Calculations on GaAlP2 in P3m1 with PET-OMAD-S (machine-learned potential) (remark: without LO-TO splitting) yield a top zone-centre optical mode of 436 cm⁻¹.
With DFT (PBE), we obtain for Ge2CO6 in C222 (at 2.5 GPa) a cell volume per atom of 13.1 A^3/atom.